First-principles data

With DFT-r2SCAN, we obtain for a (1 1 0)-oriented LaCu2SnSb surface (P4/nmm) (film 4.4 angstroms in thickness) (remark: doubtful: the cells may differ in a second way, such as a distortion that only some of them made, so their differences needn't come from the stated change) a surface energy σ of 0.84 J/m2.
With DFT (LDA), we obtain for a (1 0 1)-oriented Tl2SeCl2Br4 surface (I4/m) (film 5.8 angstroms in thickness) (remark: doubtful: it includes the strain energy of another functional's geometry) a surface energy σ of 0.15 J/m2.
With r²SCAN+SOC, we obtain for the (110) surface of Nb4VIr5 (P4/mmm) (8.0 Å film) (remark: doubtful: it includes the strain energy of another functional's geometry) a surface energy σ of 2.99 J/m2.
With PET-OMAD-S (machine-learned potential), we obtain for the (100) surface of ScTiN (Pnma) (10.6 Å film) (remark: doubtful: the cells may differ in a second way, such as a distortion that only some of them made, so their differences needn't come from the stated change) a surface energy σ of 1.74 J/m2.
With DFT-HSE06, we obtain for a (0 1 0)-oriented ScAgF4 surface (P21/c) (film 12.9 angstroms in thickness) a surface energy σ of 0.44 J/m2.
With DFT-r2SCAN, we obtain for a (1 0 0)-oriented YGa4 surface (Imma) (film 8.8 angstroms in thickness) a surface energy σ of 0.88 J/m2.
With MACE-MPA-0 (machine-learned potential), we obtain for a (0 0 1)-oriented NbNi4 surface (Imma) (film 6.1 angstroms in thickness) a surface energy σ of 2.08 J/m2.
With DFT-PBEsol, we obtain for a (1 1 0)-oriented Ti2Ga3 surface (P4/m) (film 17.6 angstroms in thickness) a surface energy σ of 2.19 J/m2.
With vdW-DF-cx, we obtain for the (010) surface of In3BiTe (P21/m) (4.7 Å film) (remark: doubtful: it includes the strain energy of another functional's geometry) a surface energy σ of 0.37 J/m2.
Calculations on a (0 1 0)-oriented Zr2TiN2 surface (C2/m) (film 6.9 angstroms in thickness) with r²SCAN+SOC (remark: doubtful: it includes the strain energy of another functional's geometry) yield a surface energy σ of 1.69 J/m2.
Calculations on a (1 0 0)-oriented TiPd7 surface (I4/mmm) (film 3.9 angstroms in thickness) with DFT-PBEsol yield a surface energy σ of 1.98 J/m2.
Calculations on a (1 1 0)-oriented Mn2CoSn surface (F-43m) (film 4.2 angstroms in thickness) with DFT-PBEsol (remark: doubtful: the cells may be in different spin or electronic states, so their differences needn't come from the stated change) yield a surface energy σ of 1.71 J/m2.
Calculations on the (010) surface of LaPdAuSn2 (P21/m) (6.9 Å film) with DFT-r2SCAN yield a surface energy σ of 0.99 J/m2.
Calculations on the (110) surface of BaSrSi (F-43m) (5.5 Å film) with DFT-r2SCAN yield a surface energy σ of 0.49 J/m2.
With DFT-r2SCAN, we obtain for a (11-20)-oriented FrZnBi surface (P-6m2) (film 11.7 angstroms in thickness) a surface energy σ of 0.26 J/m2.
With DFT-PBEsol, we obtain for a (1 0 0)-oriented GdCo2B2C surface (I4/mmm) (film 3.5 angstroms in thickness) a surface energy σ of 2.46 J/m2.
Calculations on a (0 0 1)-oriented Mg2CuAs2O8 surface (P-1) (film 12.4 angstroms in thickness) with DFT-PBEsol yield a surface energy σ of 0.45 J/m2.
With DFT-HSE06, we obtain for a (11-20)-oriented CeTi2O6 surface (P-31m) (film 7.6 angstroms in thickness) a surface energy σ of 1.08 J/m2.
With PET-OMAD-S (machine-learned potential), we obtain for a (11-20)-oriented Ba2H3I surface (P-3m1) (film 11.1 angstroms in thickness) a surface energy σ of 0.37 J/m2.
With DFT-PBEsol, we obtain for the (100) surface of Ag2CdSiS4 (I-42m) (13.8 Å film) a surface energy σ of 0.69 J/m2.
Calculations on a (1 0 0)-oriented Ba2ScO4 surface (I4/mmm) (film 6.2 angstroms in thickness) with DFT-r2SCAN yield a surface energy σ of 0.89 J/m2.
Calculations on the (101) surface of Hf3Zn2 (P4/mmm) (9.5 Å film) with WC (remark: doubtful: it includes the strain energy of another functional's geometry) yield a surface energy σ of 2.30 J/m2.
Calculations on the (100) surface of HgZn4S3Se2 (Imm2) (7.9 Å film) with DFT (LDA) yield a surface energy σ of 0.52 J/m2.
With MS1, we obtain for a (0 1 0)-oriented barium diazide surface (P21/m) (film 4.3 angstroms in thickness) (remark: doubtful: it includes the strain energy of another functional's geometry) a surface energy σ of 0.21 J/m2.
Calculations on the (100) surface of CaIrNiP2 (I-4m2) (7.9 Å film) with TM (remark: doubtful: it includes the strain energy of another functional's geometry) yield a surface energy σ of 1.30 J/m2.
Calculations on a (1 0 0)-oriented Ag3Zn4Al4 surface (P-1) (film 9.4 angstroms in thickness) with PET-OMAD-S (machine-learned potential) yield a surface energy σ of 1.09 J/m2.
With DFT-PBEsol, we obtain for a (0 0 1)-oriented CsInBr3 surface (P-1) (film 8.7 angstroms in thickness) a surface energy σ of 0.08 J/m2.
Calculations on a (1 1 0)-oriented HfZr2Zn3 surface (P4/mmm) (film 7.0 angstroms in thickness) with DFT-HSE06 (remark: doubtful: it includes the strain energy of another functional's geometry) yield a surface energy σ of 1.89 J/m2.
Calculations on a (1 1 0)-oriented RhPtGe surface (F-43m) (film 6.1 angstroms in thickness) with MS-PBEl (remark: doubtful: it includes the strain energy of another functional's geometry) yield a surface energy σ of 1.72 J/m2.
With BEEF-vdW, we obtain for a (0 1 0)-oriented MgZn2O3 surface (Cc) (film 4.8 angstroms in thickness) (remark: doubtful: it includes the strain energy of another functional's geometry) a surface energy σ of 1.23 J/m2.
Calculations on a (1 1 0)-oriented SrPbSe2 surface (P4/mmm) (film 12.3 angstroms in thickness) with vdW-DF3-opt2 (remark: doubtful: it includes the strain energy of another functional's geometry) yield a surface energy σ of 0.34 J/m2.
With DFT-r2SCAN, we obtain for the (010) surface of SnGeSeTe (R3m) (8.3 Å film) (remark: doubtful: it includes the strain energy of another functional's geometry) a surface energy σ of 0.20 J/m2.